Calculated properties

Crystal; Method; Remark; Formation energy [eV]
three-coordinate oxygen vacancy neighboring lanthanum in HfO2 at a relative chemical potential Δμ(O) of −4.5 eV; VASP (HSE06 single points, Freysoldt); Fermi level 2 eV below the conduction edge; 2.72
fourfold vacancy beside La in ZrO2 at Δμ(O) = −4.15 eV; VASP (PBEsol, Makov-Payne); Fermi level 2 eV below the conduction edge; 1.82
isolated Ti impurity in Y2O3 at Δμ(O) = −3.3 eV; hybrid DFT (HSE06); Fermi level 2 eV below the conduction edge; 0.586